Calculated properties

[r2SCAN meta-GGA] Ta₂OsThO₃ (Cmme, orthorhombic): rigidity modulus = 89 GPa, Young modulus = 233 GPa
[r2SCAN meta-GGA] CaCu5-type Co₅La (P6/mmm, hexagonal): rigidity modulus = 42 GPa, Young modulus = 113 GPa
[r2SCAN meta-GGA] hexagonal GaNiMn: rigidity modulus = 67 GPa, Young modulus = 174 GPa
[r2SCAN+U] melanothallite (Cu₂OCl₂): rigidity modulus = 14 GPa, Young modulus = 38 GPa